First-principles data

r²SCAN predicts that AgMgGaTe₃ in I4̄2d has a V/N of 31.6 Å3/atom.
r²SCAN predicts that NaBaIrH₆ in F4̄3m has a V/N of 13.1 Å3/atom.
r²SCAN gives V₂₀RuSi₄C₇ in Cm (no spin) a formation enthalpy of -0.49 eV atom⁻¹.
GGA-PBEsol gives SmGa₂ in P6/mmm a bulk modulus B0 of 81 GPa.
r²SCAN gives Cd₈Al₈BiSb₇Te₈ (110) in P1 a γ_surf of 0.49 J/m^2.
r²SCANh gives Mg₄₀CdZn₇N₃₂ in Imm2 a calculated electronic band gap of 1.97 eV.
HSE gives Sr₂GaTaO₆ in I4/m a calculated min. direct gap of 5.74 eV, a calculated band gap with SOC of 5.64 eV, a volumetric mass density of 7.08 g/cc and a decomposition energy (negative if stable) of -16 meV/atom.
RPBE gives Cu₅₄Au₁₁ (101̄0) in P6̄ a DFT (RPBE) adsorption energy for H* of -0.20 eV, an OH adsorption energy (RPBE) of -0.21 eV and a RPBE adsorption energy of H relative to that of OH of 0.01 eV.
r²SCAN gives ZrHg₂ in I4/mmm a shear modulus μ of 31 GPa and a tensile modulus of 84 GPa.
r²SCAN gives Ta₄NiB (112) in P4/nbm (no spin) a γ_surf of 2.98 J/m^2.
r²SCAN predicts that the (132) surface of Al5Sb3Te3 in Pmm2 has a γ_surf of 0.54 J/m^2.
HSE gives ZrNbO₄F in Cc a calculated min. direct gap of 4.80 eV and a calculated band gap with SOC of 4.74 eV.